Computed values

Compound; Symmetry; Case; Theory; Remark; Result
2H-WS2; P63/mmc; interstitial H next to interstitial H, 2H polytype, at the measured lattice, charge 0, atom: S with 3 W at 2.38 to 2.40 Å, 2.1 Å from the defect; DFT (r2SCAN); -; "Bader charge of S (ground state) -0.68 e; change in the Bader charge of S (from the perfect crystal) 0.00 e"
a-SiO2 (4.1 OH/nm²); -; "S atom (in a molecule with no bond to the surface; bonded to 3 O and C) of intact adsorbed MeSO3H, areal coverage of 0.69 per square nanometer"; r2SCAN on r2SCAN+rVV10 geometries; "one small patch, and a learned potential made the glass; the surface is metastable, as it has a lower form"; "Bader charge of S (ground state) 3.18 e; Bader charge of S (with the core hole, counting its charge) 2.34 e; adsorbate's gain of Bader electrons with the core hole (which overstates the charge transfer) 0.09"
molybdenite (MoS2); P6_3/mmc; substitutional oxygen impurity at the sulfur site (O_S), 2H polytype, at the measured lattice, charge 0, atom: S with 3 Mo at 2.39 to 2.40 Å, 4.1 Å from the defect; DFT (r2SCAN); -; "Bader charge of S (ground state) -0.63 e; change in the Bader charge of S (from the perfect crystal) 0.00 e"
bare Ru(0001); -; "S atom (in CH3O2S; bonded to 2 O and C, and to Ru of the surface) of reacted MeSO3H (split into CH3O2S (on Ru) and OH (on Ru)), coverage 0.99 per nm²"; r2SCAN on r2SCAN+rVV10 geometries; other products may be lower; "Bader charge of S (ground state) 1.87 e; Bader charge of S (with the core hole, counting its charge) 1.19 e; adsorbate's gain of Bader electrons with the core hole (which overstates the charge transfer) 0.76"
AlN; -; vacancy–sulfur defect pair (V_N–S_N), charge 0, atom: S with 4 Al at 2.21 to 2.31 Å, part of the defect; DFT (r2SCAN); -; Bader charge of S (ground state) -1.70 e